When an ordered monolayer of the alkene C13H27N (Ge-H* + R-CH=CH2 → Ge-CH2CH2R*, R = 11-aminoundecyl) on Ge(100)-(2×1), with one H on each dimer atom (3.13 molecules per nm², 1 per cell) is calculated with rev-vdW-DF2 (remark: not checked against measurements), the reaction energy per molecule (from the uncoated surface and the gas, negative if favourable) is -2.36 eV and the reaction energy per area (from the uncoated surface and the gas, negative if favourable) is -7.4 eV/nm². When an O atom (bonded to 1 In, 1 Ga and 2 Zn; 3.07 Å from the defect) at interstitial H (charge -1; as a hydroxyl; nearest metals Zn at 2.5 Å, In at 2.7 Å, In at 2.8 Å, In at 3.0 Å and Zn at 3.1 Å) in a-InGaZnO (In:Ga:Zn = 2:1:2) is calculated with HSE06 on r2SCAN geometries (remark: such values missed their lab check; a learned potential made the glass; metals trap two of the electrons, and in HSE06 such forms are almost never as stable as charge +1; includes a lasting rearrangement of the glass), the quadrupole coupling C_Q of ¹⁷O is 2.73 MHz. When NbF5* ⟶ NbF4* + F* on a 13.7 nm⁻² F-precovered, Si-terminated NbSi2(10-12) surface (supercell area of 1.53 nm²) is calculated with harmonic transition-state theory on RPBE//rev-vdW-DF2 (remark: the surface itself rearranges; the layer rearranges into a higher form than its reference, and a lower one may exist; may include a further rebuilding of the surface; no saddle, and the path may rise further; may be too fast, as any rise to the separated fragments isn't counted), the log10 of the reaction probability per collision from the gas (300 °C, if the layer doesn't block it) is -47.1. We ran ωB97M-V/SMD//B3LYP-D4 on the first intermediate in the aqueous cleavage of the Si-N bond of Si(NHSiH3)2(NH2)-NHSiH3 (a cluster model of silicon nitride) by HO2⁻ (keeping its O-O bond) (3 further explicit waters, etchant at 1 mol/L, associative path; at this point: adduct) and found that its Si-N Wiberg bond order (bond to the leaving group) is 0.74, its intrinsic atomic orbital charge on the central Si is 1.68 e, its intrinsic atomic orbital charge on the leaving N is -1.17 e and its Si-O Wiberg bond order (new bond) is 0.38. We ran r2SCAN on HSE06 geometries on an yttrium-for-hafnium substitution (YHf) in zircon-type HfSiO4 (0 charge state, S = 1/2, symmetry close to C1) (remark: the defect's images may have set the spin's place) and found that its net spin on all the Hf atoms is -0.02 electrons, its net spin on all the O atoms is 1.03 electrons, its net spin on all the Si atoms is -0.01 electrons and its net spin on all the Y atoms is 0.00 electrons. When N on As's site next to a vacancy of As in zinc-blende GaAs (F-43m) (net spin 0 μB at charge +1 and 1 μB at charge 0) is calculated with r²SCAN (remark: one charge is never the lowest (negative U); the carrier changes its orbital on the way; from an extrapolated curve; such barriers missed their lab check, and real ones can be far lower), the classical capture barrier from the configuration-coordinate curves (electron capture at charge +1) is 0.00 eV. We ran rev-vdW-DF2 on Al(CH3)2Cl on Al-terminated Ni2Al3(10-11) (remark: this method missed its lab check) and found that its adsorption energy (negative if bound) is -1.71 eV and its formation energy (against Al(s), CH4(g), HCl(g) and H2(g)) is -1.56 eV. We ran harmonic transition-state theory on r2SCAN+rVV10//rev-vdW-DF2 on the reaction Co(CH2CHCH2)(CO)3* → Co(CO)3* + CH2CHCH2* on Co(0001) (remark: the same calculation in rev-vdW-DF2 missed its lab check on barriers; a ligand is bound by another atom than usual; its magnetic state may differ from rev-vdW-DF2's; it probably has a faster way to split) and found that its log10 of the forward rate constant in s⁻¹ (200 °C) is 12.3, its log10 of the forward rate constant in s⁻¹ (300 °C) is 12.5, its log10 of the forward rate constant in s⁻¹ (400 °C) is 12.7 and its log10 of the backward rate constant in s⁻¹ (300 °C, per site at unit coverages) is 3.6. When cadmium diffusing interstitially in WSi2 (I4/mmm, no. 139) is calculated with optB86b-vdW on r2SCAN geometries (remark: not checked against measurements; may not be converged with the cell's size; a lower, disordered structure isn't counted), the solution energy at the highest saddle (against bulk Cd) is 8.88 eV. We ran r²SCAN on an interstitial iodine atom (I_i) in TaC (Fm-3m, no. 225) (minimum-energy configuration, I_C plus kicked-out C, I coordination 6 Ta + 12 C, off-lattice host C, μ_I from HI (reactant) and H2 (product)) (remark: not checked against measurements; the small cell strains the interstitial, raising its energy) and found that its solution energy (without zero-point energy) is 14.30 eV and its solution energy (with zero-point energy) is 14.33 eV. When a defect pair of an interstitial fluorine atom and an interstitial oxygen atom (F_i–O_i) in zinc-blende Si0.5Ge0.5 (an ordered alloy, charge +1, Cs symmetry, local vibrational mode: the 5th highest of 5, in a phonon gap) is calculated with r²SCAN, the share of the mode's kinetic energy (on the defect's O) is 0.27, the share of the mode's kinetic energy (on a Si 1.61 Å from the defect's O) is 0.23, the share of the mode's kinetic energy (on the defect's F) is 0.14, the share of the mode's kinetic energy (on a nearby Ge, the higher in share of 2 such) is 0.10, the share of the mode's kinetic energy (on a nearby Ge, the lower in share of 2 such) is 0.10 and the share of the mode's kinetic energy (on a Ge 1.84 Å from the defect's O) is 0.04. When an Al atom (in AlCl2; bonded to 2 Cl, and to 3 O of the surface) of the adsorbed product of the step O-H* + AlCl3 → O-AlCl2* + HCl on hydroxylated (001) surface of monoclinic ZrO2 with 7.5 bridging OH groups per nm² (coverage = 0.93/nm2) is calculated with r2SCAN ΔSCF on r2SCAN+rVV10 geometries (remark: not checked against measurements; the product may have lower forms), the core-level Al 2p3/2 binding-energy shift (relative to Al bonded to 3 Cl in gaseous AlCl3) is -3.46 eV, the initial-state part of the Al 2p3/2 shift (relative to Al bonded to 3 Cl in gaseous AlCl3) is -2.11 eV and the final-state (screening) part of the Al 2p3/2 shift (relative to Al bonded to 3 Cl in gaseous AlCl3) is -1.35 eV.